Ti<sub>2</sub>NiAl<sub>3</sub> in No. 123; r²SCAN; magnetic moment 0.00 μB/atom
arsenopyrite-type FeAsTe; r²SCAN; mean atomic volume 17.9 Å³/atom
Sr<sub>2</sub>AgScO<sub>4</sub>(102) in No. 123; r²SCAN; γ<sub>surf</sub> 0.85 J m-2
Ag7Al3 in C2/m, (11-1) surface; r²SCAN; WF 4.40 eV